HSE06 run on Al4N2PAs (Cm) finished: DOS within ~0.4 eV of E_F = 0.048 states/eV per atom
LDA run on ZrTa2Rh9 (P-3m1), +2% uniaxial strain along [11-20], other dimensions held finished: DOS within ~0.4 eV of E_F = 0.746 states/eV per atom
r2SCAN run on Pt₄LaCa (C2/m) finished: DOS within ~0.4 eV of E_F = 0.615 states/eV per atom
r2SCAN run on SnSi₃ (P3m1), in the unit cell of GeSi₃ finished: DOS within ~0.4 eV of E_F = 0.101 states/eV per atom
AM05 run on SrAuSb (Amm2) finished: DOS within ~0.4 eV of E_F = 0.264 states/eV per atom
HSE06 run on Zn₃VNb₂Ti₆ (Cmmm), biaxially strained by +1.2% in the (001) plane finished: DOS within ~0.4 eV of E_F = 0.975 states/eV per atom, strain energy = 1.945 meV per atom, average of the two in-plane principal stresses (tension taken as positive) = 1.537 GPa
LDA run on CdAl₂Pd₉ (P-3m1) finished: DOS within ~0.4 eV of E_F = 0.788 states/eV per atom
TM run on MoTaSi₄C₆ (P3m1) finished: DOS within ~0.4 eV of E_F = 0.323 states/eV per atom
PBEsol run on Pt₄SO₃ (I-42m) finished: DOS within ~0.4 eV of E_F = 0.238 states/eV per atom, VRH shear modulus G = 36.63 GPa, Young's modulus E in the Hill approximation = 103.2 GPa, highest Γ-point phonon frequency of the simulation cell = 579.5 1/cm, mixing enthalpy with respect to P42/mmc PtS and P42/mmc PtO = 7.912 meV per atom, Poisson's ratio (Hill) = 0.408
HISS run on PdNiCo₄Y₆ (I4/mmm), +2.4% strain along [100], no Poisson relaxation finished: DOS within ~0.4 eV of E_F = 0.472 states/eV per atom, spin polarization near the Fermi level = 12.57 %, highest spin magnetic moment among all atomic sites = 1.652 μ_B, strain energy = 4.861 meV per atom, tension-positive uniaxial stress = 2.913 GPa
HSE06 run on PtCoRuTa (P2/m) finished: DOS within ~0.4 eV of E_F = 0.303 states/eV per atom
LDA run on TiZr₃Se₂Te₆ (P2/m), +2% biaxial strain in (001), no Poisson relaxation finished: DOS within ~0.4 eV of E_F = 0.400 states/eV per atom
r2SCAN+SOC run on Lu2ZrP3 (I4/mmm) finished: DOS within ~0.4 eV of E_F = 0.250 states/eV per atom
PBEsol run on antiperovskite SnLa₃N finished: DOS within ~0.4 eV of E_F = 0.668 states/eV per atom, highest Γ-point phonon frequency of the simulation cell = 326.9 1/cm
r2SCAN run on Cr2NiPt5 (I4/mmm) finished: DOS within ~0.4 eV of E_F = 0.945 states/eV per atom, spin polarization near the Fermi level = 32.42 %, highest Γ-point phonon frequency of the simulation cell = 241.3 1/cm, highest spin magnetic moment among all atomic sites = 3.131 μ_B, mixing enthalpy with respect to Pm-3m CrPt₃ and Pm-3m CrNi₃ = -33.77 meV per atom
r2SCAN+D3(BJ) run on NbSO (Pm) finished: DOS within ~0.4 eV of E_F = 0.426 states/eV per atom, highest Γ-point phonon frequency of the simulation cell = 568.0 1/cm